DFT results

DFT-r2SCAN gives Ca2AsN3 [Cmc21, No. 36] a shear modulus of 50 GPa and a Young's modulus of 131 GPa.
DFT-r2SCAN gives Ag3PbZn4In(AsO4)6 [C2, No. 5] a shear modulus of 36 GPa and a Young's modulus of 96 GPa.
DFT-r2SCAN gives Co4Ni5 intermetallic [I4/mmm, No. 139] a shear modulus of 92 GPa and a Young's modulus of 242 GPa.
DFT-r2SCAN predicts that Li2HgAl2S5 (lithium mercury aluminum sulfide) [C2, No. 5] has a shear modulus of 23 GPa and a Young's modulus of 59 GPa.
DFT-r2SCAN gives La2CoOsAl4 intermetallic [P21/m, No. 11] a shear modulus of 37 GPa and a Young's modulus of 97 GPa.
DFT-r2SCAN gives Li2HgGeO4 [Pmn21, No. 31] a shear modulus of 36 GPa and a Young's modulus of 93 GPa.
r²SCAN+rVV10 gives MoB6O12 [R-3, No. 148] a shear modulus of 27 GPa and a Young's modulus of 56 GPa.
DFT-r2SCAN predicts that HfTiTl2 [I4/mmm] has a shear modulus of 43.8 GPa and a Young's modulus of 114 GPa.